TiScO [P4/nmm, #129]
functional: DFT-PBEsol
remark: without LO-TO splitting
highest phonon wavenumber at q = 0 (without LO–TO splitting): 453 1/cm

Cu2BaP2 [P4/nmm, #129]
functional: MACE-MPA-0 (machine-learned potential)
remark: without LO-TO splitting
highest phonon wavenumber at q = 0 (without LO–TO splitting): 236 1/cm

Cs2Cd2SPo2 [C2/m]
functional: DFT-PBEsol
remark: without LO-TO splitting
highest phonon wavenumber at q = 0 (without LO–TO splitting): 314 1/cm

LaAcS4 [Cm, #8]
functional: DFT-PBEsol
remark: without LO-TO splitting
highest phonon wavenumber at q = 0 (without LO–TO splitting): 407 1/cm